{"formula": "NaAlPo₂", "sg": "I4/mcm", "xc": "HSE06", "mean electron effective mass [m_e]": 0.23}
{"formula": "Y₂Sb (yttrium antimonide)", "sg": "I4/mmm", "case": "(100) slab, film thickness 6.6 Å", "xc": "HSE06", "calculated band gap [eV]": 0.0}
{"formula": "Zr₃PtN (zirconium platinum nitride)", "sg": "Cmcm", "case": "(110) slab, film thickness 12.8 Å", "xc": "PET-OMAD-S (machine-learned potential)", "surface energy [J/m2]": 1.9}
{"formula": "Rh3GeBi2", "sg": "Cmc21", "case": "(100) surface, 11.6 Å film", "xc": "r2SCAN", "mean distance to the nearest neighbour [Å]": 2.522, "distance between the film's outermost nuclei [Å]": 10.06, "shortest distance between two atoms [Å]": 2.390}